DFT results

4H-SiC (space group P63mc), P on Si's site next to vanadium (V, which isn't a vacancy) on Si's site, 4H polytype, charge +1, spin 1/2, on the quasi-cubic site of Si and the quasi-cubic site of Si, about C1 symmetry, nucleus: Si with 4 C at 1.87 to 1.89 Å, 3.15 Å from the atom with the most spin by DD-PBE0 on HSE06 geometries (remark: the isotropic part lacks core polarization) → ²⁹Si a_iso -30.2 MHz, anisotropic ²⁹Si hyperfine constant b (A∥ = a + 2b) -1.93 MHz
diamond cubic Si (space group Fd3̄m, No. 227), In_Si–Crᵢ center, charge 0, spin 5/2, about C3v symmetry, nucleus: Si with 3 Si at 2.33 to 2.37 Å, 1 In at 2.60 Å and 1 Cr at 2.81 Å, 2.81 Å from the atom with the most spin, mean of 3 alike by DD-PBE0 on HSE06 geometries (remark: the isotropic part lacks core polarization) → ²⁹Si a_iso -0.37 MHz, anisotropic ²⁹Si hyperfine constant b (A∥ = a + 2b) -1.54 MHz